a-Ge16Sb48Te36 (at.%); r²SCAN+rVV10 (remark: a learned potential made the glass); harmonic heat capacity (500 K): 0.213 J/(g K); harmonic heat capacity (600 K): 0.214 J/(g K)
a-Al2O3–HfO2–SiO2 (25.8 mol% Al2O3, 42.8 mol% HfO2, 31.4 mol% SiO2); r²SCAN+rVV10 (remark: a learned potential made the glass; this method failed its lab check; its conductivities tend to be low); Allen-Feldman thermal conductivity (100 K): 0.351 W/(m K); Allen-Feldman thermal conductivity (150 K): 0.509 W/(m K); Allen-Feldman thermal conductivity (200 K): 0.631 W/(m K); Allen-Feldman thermal conductivity (250 K): 0.723 W/(m K); Allen-Feldman thermal conductivity (400 K): 0.883 W/(m K); Allen-Feldman thermal conductivity (500 K): 0.937 W/(m K)
amorphous Ti88Al12 oxide; r²SCAN+rVV10 (remark: a learned potential made the glass; this method failed its lab check; its conductivities tend to be low); Allen-Feldman thermal conductivity (100 K): 0.539 W/(m K); Allen-Feldman thermal conductivity (150 K): 0.805 W/(m K); Allen-Feldman thermal conductivity (200 K): 0.999 W/(m K); Allen-Feldman thermal conductivity (250 K): 1.14 W/(m K); Allen-Feldman thermal conductivity (400 K): 1.37 W/(m K); Allen-Feldman thermal conductivity (500 K): 1.44 W/(m K)
a-ZrO2–TiO2 (89 mol% ZrO2, 11 mol% TiO2); r²SCAN+rVV10 (remark: a learned potential made the glass); Cahill-Pohl minimum thermal conductivity at 300 K: 1.1 W/(m K); Cahill-Pohl minimum thermal conductivity at high temperature: 1.3 W/(m K); longitudinal speed of sound: 6.07 km/s; transverse speed of sound: 3.14 km/s
a-P5Te49Se46 (at.%); r²SCAN+rVV10 (remark: a learned potential made the glass; this method failed its lab check; its conductivities tend to be low); Allen-Feldman thermal conductivity (100 K): 0.127 W/(m K); Allen-Feldman thermal conductivity (150 K): 0.132 W/(m K); Allen-Feldman thermal conductivity (200 K): 0.133 W/(m K); Allen-Feldman thermal conductivity (250 K): 0.134 W/(m K); Allen-Feldman thermal conductivity (400 K): 0.135 W/(m K); Allen-Feldman thermal conductivity (500 K): 0.135 W/(m K)
a-Al0.56Hf0.44O0.77N0.63; r²SCAN+rVV10 (remark: a learned potential made the glass; this method failed its lab check; its conductivities tend to be low); Allen-Feldman thermal conductivity at 300 K: 0.853 W/(m K); thermal diffusivity at 300 K: 0.350 mm²/s
a-SnO2–In2O3–Ga2O3–Al2O3 (61.1 mol% SnO2, 14.6 mol% In2O3, 12.5 mol% Ga2O3, 11.8 mol% Al2O3); r²SCAN+rVV10 (remark: a learned potential made the glass; this method failed its lab check; its conductivities tend to be low); Allen-Feldman thermal conductivity (100 K): 0.418 W/(m K); Allen-Feldman thermal conductivity (150 K): 0.564 W/(m K); Allen-Feldman thermal conductivity (200 K): 0.666 W/(m K); Allen-Feldman thermal conductivity (250 K): 0.739 W/(m K); Allen-Feldman thermal conductivity (400 K): 0.855 W/(m K); Allen-Feldman thermal conductivity (500 K): 0.891 W/(m K)
amorphous Si74C20N6 at 2.515 g/cm³; r²SCAN+rVV10 (remark: a learned potential made the glass); Cahill-Pohl minimum thermal conductivity at 300 K: 1.3 W/(m K); Cahill-Pohl minimum thermal conductivity at high temperature: 1.6 W/(m K); longitudinal speed of sound: 8.43 km/s; transverse speed of sound: 5.10 km/s